breaking of the silicon-silicon bond in Si(OH)₃-SiH(SiH₃)₂ (a molecular model of silicon) by HF under aqueous conditions, 3 additional explicit water molecules, 1 M etchant, associative mechanism by PBE0-D3(BJ)/SMD//B3LYP-D4 (remark: this method missed its lab check) => G(reactant complex) − G(separated reactants) at 25 °C 14.5 kJ/mol, relative Gibbs energy of TS1 (Si-F formation, 25 °C, separated reactants taken as zero) 52.8 kJ/mol, G_rel of the 1st intermediate (adduct, T = 25 °C, referenced to separated reactants) 36.3 kJ/mol, free energy of the second transition state (Si–Si bond breaking) with respect to the isolated reactants at 25 °C 60.7 kJ/mol, free energy of intermediate 2, with the bond cleaved and a new group on the centre, relative to the isolated reactants at 25 °C 37.2 kJ/mol, ΔG of the product complex vs. separated reactants (25 °C) -85.0 kJ/mol
ferroelectric orthorhombic HfO₂, (V(O) + Y(Hf)) complex, charge +2, spin 1/2, on the O site with 3 Hf at a mean 2.10 Å, about C1 symmetry, nucleus: Hf with 7 O at 2.01 to 2.25 Å, 3.09 Å from the atom with the most spin by HSE06 hybrid DFT (remark: the electron may be partly the host's own; the isotropic part lacks core polarization) => ¹⁷⁷Hf A-tensor eigenvalue of smallest magnitude -6.28 MHz, ¹⁷⁷Hf principal hyperfine coupling constant (middle by magnitude) -6.50 MHz, ¹⁷⁷Hf principal hyperfine coupling constant (largest in magnitude) -6.89 MHz
hydroxylated α-Al₂O₃ (0001) with a bridging OH density of 15.3 nm⁻², reaction O-H* + O-AlH2(NEtMe2)* → (O)2AlH(NEtMe2)* + H2 (later ligand exchange; following O-H* + AlH3(NEtMe2) → O-AlH2(NEtMe2)* + H2; the grafted Al is bonded to one O and one OH of the surface), calculated in a cell of 1.37 square nanometers by rev-vdW-DF2//r2SCAN+rVV10 (remark: not checked against measurements; the product probably has a lower form) => reaction energy to the separated products -0.36 eV, energy change to the adsorbed products, before desorption -0.46 eV, ΔE_des (gaseous product) 0.09 eV
gas-phase formation of Mo(CH₂CHCH₂)₃Cl and SiH₂ClCH₂CHCH₂ from Mo(CH₂CHCH₂)₄ and SiH₂Cl₂ via ligand exchange by transition-state theory with Eckart tunneling on r2SCAN-D4//ωB97X-D3(BJ) (remark: not checked against measurements; part of the path wasn't followed, so the barrier may be higher) => log₁₀ of the second-order rate constant (cm³ molecule⁻¹ s⁻¹) in the infinite-pressure limit at 100 °C -30.7, log₁₀ of the second-order rate constant (cm³ molecule⁻¹ s⁻¹) in the infinite-pressure limit at 200 °C -27.3, log₁₀ of the second-order rate constant (cm³ molecule⁻¹ s⁻¹) in the infinite-pressure limit at 300 °C -25.0, log₁₀ of the second-order rate constant (cm³ molecule⁻¹ s⁻¹) in the infinite-pressure limit at 400 °C -23.4
β-Si3N4(0001) with 6.0 NH2 and 6.0 NH per nm², band of the rock of CH3 bonded to N (mixed with the antisymmetric N-C stretch of CH3 bonded to N; the 2nd highest in wavenumber of 3 such; 2 modes per cell) at the reacting site after the step N-H* + HfCp(NMe2)3 → N-Hf(C5H5)(NMe2)2* + HNMe2, 1.5 nm² cell by rev-vdW-DF2 (remark: such values missed their lab check in r2SCAN+rVV10; the product may have lower forms) => harmonic band position averaged over modes with intensities as weights 1123 cm^-1
bare Co(0001), intact adsorbed N2O, coverage 1.19 per nm² by r2SCAN on r2SCAN+rVV10 geometries (remark: at best metastable, as a reacted form is lower) => work function after adsorption 5.43 eV
cubic O₃Y₂, (N(O) + N(O)) complex, charge +3, C1 symmetry, local vibrational mode: the only one, mainly a stretch of N-N by RPBE at r2SCAN's lattice (remark: its lab check passed, but had no case like this) => harmonic vibrational wavenumber 1812 cm^-1
oxygen interstitial near the heterointerface of an amorphous Al₂O₃ film on amorphous InGa₃Zn₂O₈, within amorphous InGa₃Zn₂O₈, 6.9 Å off interface 2, attached to 2 O in charge state q = +2, to 1 Ga and 2 In in charge state q = -2 by HISS (remark: one site in one model; includes a wider rearrangement of the stack; the defect moves or rebonds away from this site; its depth differs with its charge; the same calculation in HSE06 missed its lab check) => 0/-2 trap level above the valence band edge of amorphous InGa₃Zn₂O₈ 2.25 eV
Ta₃N₅ with an amorphous structure, reaction Ta-N + H2 → Ta-H + H-N of one molecule with one Ta-N bond, a single bond of length 2.2 Å selected for low TS energy, target Ta bound to 6 N, departing N bound to 4 Ta at 96°, 98° and 160° from the bond by transition-state theory on r2SCAN+rVV10 (remark: not checked against measurements; a learned potential made the glass; the search is unsure in glasses with a metal; the attacked bond doesn't fully break; no tunnelling or back reaction) => intrinsic rate constant at 400 °C with the molecule in place at the bond (log10 of the value in s⁻¹) 10.1, log10 of the number of reactions per bond per second at 400 °C when equilibrated with the gas at 1 bar -0.3, intrinsic rate constant at 900 °C with the molecule in place at the bond (log10 of the value in s⁻¹) 11.1, log10 of the number of reactions per bond per second at 900 °C when equilibrated with the gas at 1 bar 2.5
surface reaction CH₃CHCH₂* → CH₂CHCH₂* + H* over IrSi(011), Si-terminated, axes b < a < c, with a preadsorbed Si density of 15.3 per nm², 1.57 nm² of surface per periodic cell by rev-vdW-DF2 (remark: this method missed its lab check on clean surfaces' barriers; the barrier may be too high, as the path starts above the reactants' lowest state; the layer is metastable) => Ea,app (from the gas-phase reactant) -0.16 eV, transition-state energy relative to that on the clean surface, both referenced to the gas phase 0.33 eV
the reaction Ta((CH3)3CN)(N(CH3)2)2(NH2)* → Ta((CH3)3CN)(HN(CH3)2)(N(CH3)2)(NH)* on N-terminated ε-TaN(10-11) by rev-vdW-DF2 (remark: the barrier may be far too high, as the path may not begin at the reactant's lowest pose) => change in forward activation energy on including zero-point energy -0.20 eV
Al(N(CH3)2) adsorbed on Al/Co-terminated CoAl(110) precovered with 14.3 Al per nm², 0.91 nm² cell by RPBE//rev-vdW-DF2 (remark: the same calculation in rev-vdW-DF2 missed its lab check on clean surfaces) => formation energy (reference phases: Al(s), CH₄(g), NH₃(g), H₂(g)) 1.47 eV, shift in adsorption energy vs. the clean surface (positive if weaker) 0.66 eV
amorphous In-Ga oxide (In:Ga = 3:1), O atom (bonded to 2 In and 2 Ga; 2.28 Å from the defect) at an O vacancy (charge +2; the missing O was bonded to 3 In and 1 Ga; nearest metals In at 2.2 Å, Ga at 2.2 Å, In at 2.3 Å, In at 2.5 Å and In at 3.3 Å) by HSE06 on r2SCAN geometries (remark: such values missed their lab check; a learned potential made the glass; the structure isn't a minimum in HSE06) => oxygen-17 quadrupolar coupling C_Q 2.28 MHz
IrH(PF₃)₄* dissociation to Ir(PF₃)₄* + H* on O/Ir(111) with 5.0 O atoms/nm², 1.61 nm² of surface per periodic cell by optB88-vdW//rev-vdW-DF2 (remark: this method puts whole depositions too far uphill; a pose with a barely broken bond is lower; an adsorbed state may be short-lived) => reaction energy E_rxn, non-interacting separate adsorbates 0.43 eV
amorphous multicomponent oxide with In, Ga and Zn cations in a mole ratio of 2:1:2, O atom (bonded to 1 In, 1 Ga and 2 Zn; 3.72 Å from the defect) at interstitial H (charge +1; as a hydroxyl; nearest metals Zn at 2.3 Å, Ga at 2.5 Å, Zn at 2.5 Å, In at 2.7 Å and Ga at 2.9 Å) by r2SCAN meta-GGA (remark: such values missed their lab check; a learned potential made the glass) => oxygen-17 quadrupolar coupling C_Q 1.24 MHz, asymmetry parameter of the nuclear quadrupole interaction 0.88
gaseous Pb(OH)3, name: trihydroxolead by binary-encounter-Bethe (BEB) theory on G0W0 levels//ωB97X-D3(BJ) (remark: not checked against measurements; too low, as an outer core shell is left out) => Maxwellian electron-impact ionization rate coefficient at Te = 2 eV 2.1e-16 m³/s, Maxwellian electron-impact ionization rate coefficient at Te = 3 eV 1.8e-15 m³/s, Maxwellian electron-impact ionization rate coefficient at Te = 5 eV 1.3e-14 m³/s, Maxwellian electron-impact ionization rate coefficient at Te = 10 eV 6.7e-14 m³/s
amorphous multicomponent oxide with In, Ga and Zn cations in a mole ratio of 1:1:4, Ga atom (bonded to 5 O; to 4 O without the defect; 2.71 Å from the defect) at interstitial H (charge +1; as a hydroxyl; nearest metals Zn at 2.3 Å, Ga at 2.6 Å, Ga at 2.7 Å, In at 2.9 Å and Zn at 2.9 Å) by LAK on r2SCAN geometries (remark: such values missed their lab check; a learned potential made the glass) => ⁷¹Ga C_Q 27.3 MHz
Si(100)-(2×1):Cl with one Cl on each dimer atom, etch step (*Si)2SnCl2 + Cl(g) → (*Si)SnCl3 + *Si• (Cl• breaking the Sn-Si back bond, from the Sn side; once the site has reacted with 1 Cl2; Sn in place of the reacting Si atom), simulation cell with a 1.18 nm² cross-section parallel to the surface by r2SCAN+rVV10 (remark: includes the strain of a crowded layer) => r(Sn–Cl) for the newly formed bond, product 2.33 Å
single Cu adatom on the Al(111) surface whose outermost layer is one-quarter Mn by RPBE (remark: not checked against measurements; the adatom is metastable, as it's lower once it enters or rearranges the surface; the adatom is partly embedded, or the surface buckles under it; the added element's arrangement is assumed) => lowest hopping diffusion barrier 0.411 eV
the reaction CH2C(CH)O* → CHC(CH)O* + H* on Al/Ru-terminated RuAl(110) by harmonic transition-state theory on rev-vdW-DF2 (remark: this method missed its lab check on barriers) => log10 of the forward rate coefficient in s⁻¹ at 200 °C 3.1, log10 of the forward rate coefficient in s⁻¹ at 300 °C 4.8, log10 of the forward rate coefficient in s⁻¹ at 400 °C 6.0, log10 of the reverse reaction rate per site in s⁻¹ at unit coverages and 300 °C 6.1
HfO₄Zr in Pc, (W(Hf) + La(Zr)) complex, polar orthorhombic phase, Hf and Zr in alternate (001) planes, charge -2, spin 3/2, about C1 symmetry, nucleus: Hf with 7 O at 2.04 to 2.25 Å, 3.41 Å from the atom with the most spin by HSE06 hybrid DFT => net spin within the atom's Voronoi cell 0.008 electrons, d contribution to the site's PAW-sphere spin magnetisation 0.007 electrons
amorphous InZnO_x (In/Zn = 1/5), Zn atom (with a share of the trapped electrons; neighbours O at 1.94, 1.98 and 1.99 Å; nearest metal In at 2.72 Å; 2.77 Å from the defect) at interstitial H (charge -1; as a hydroxyl; nearest metals Zn at 2.4 Å, Zn at 2.4 Å, Zn at 2.6 Å, Zn at 2.8 Å and In at 2.9 Å) by HSE06 ΔSCF on r2SCAN geometries (remark: not checked against measurements; a learned potential made the glass; it may ionize in a larger cell; metals trap two of the electrons, and in HSE06 such forms are almost never as stable as charge +1; without the cell's charged background, about 0.2 eV higher per unit of positive charge) => ΔEB(Zn 2p) with respect to the pristine-film Zn average -0.40 eV
H_ad on free-standing ML BiOCl by rev-vdW-DF2 (remark: the same atoms are lower as another defect; not checked against measurements) => E_form (neutral, from H₂ gas) 2.31 eV
Ge(110), with one F on each top Ge atom, etch step (*Ge)GeF3 + H2O(g) → *GeH + GeF3(OH)(g) (H2O breaking the last Ge-Ge back bond; once the site has reacted with 2 F2), 1.36 nm² cell by r2SCAN+rVV10 (remark: may include the relief of strain in an etched pit; other bonds change too) => length of the new germanium–hydrogen bond in the reaction product 1.52 Å